Computed values

(010)-oriented Cu2FrRbTe2 surface (Cm, No. 8), 8.7-Å-thick slab / MS-B86bl / electron affinity χ 1.87 eV